Computed values

r²SCAN predicts that Mg2ZrIr3 (space group P-3m1) has a compression modulus of 179 GPa.